First-principles data

r2SCAN+rVV10 run on CdV2O6 (space group Pbcn), (110) surface finished: specific surface energy = 0.9 J/m2